DFT results

crystal, symmetry, functional, remark, formation energy from the elements [eV/atom], observed
ordered Mg0.375Cd0.125Zn0.5O, Pm, DFT (LDA), doubtful: it includes the strain energy of another functional's geometry, -2.0, -
SbTaCl8, P2/m, DFT (LDA), doubtful: it includes the strain energy of another functional's geometry, -1.3, -
Zr7N4O8, P-1, SevenNet-l3i5 (machine-learned potential), -, -2.7, -
Hf3GeO8, P4/mmm, DFT (r2SCAN), -, -3.0, -
NbFeSb, F-43m, SevenNet-l3i5 (machine-learned potential), -, -0.3, -
tetragonal PbTiO3, -, TPSS, -, -2.4, "formation enthalpy = -1198.7 kJ/mol (macedonite, 298.15 K)"
Zn6PAs3, R-3m, DFT (PBE), -, 0.0, -
Sr2In2AlPb, P3m1, optB88-vdW, doubtful: it includes the strain energy of another functional's geometry, -0.4, -
Ta2NbSi6, C222, optB88-vdW, doubtful: it includes the strain energy of another functional's geometry, -0.4, -
MnPd, C2/m, PET-OMat-S (machine-learned potential), not the ground state, -0.1, -
AgGaS2, P-6m2, PBE+D3(BJ), -, -0.1, "AgGaS2 (I-42d): formation enthalpy = -302.8 kJ/mol (298 K, EMF)"
Ta2Nb2CN3, Cm, PET-MAD-S 1.6 (machine-learned potential), -, -1.1, -